DFT results

[r2SCAN] TiPdP [P-62m]: net magnetization = 0.2 μB/atom
[r²SCAN+rVV10] Nb2ClF7 [Cm]: calculated energy gap = 1.6 eV